First-principles data

Crystal, Symmetry, Method, C44 [GPa]
As1 In4 N1 P2, "R3m, rhombohedral", PET-OMat-S (machine-learned potential), 26.49